Hf3 Li2 N4 (space group #194) by r2SCAN => V/N 11 Å^3/atom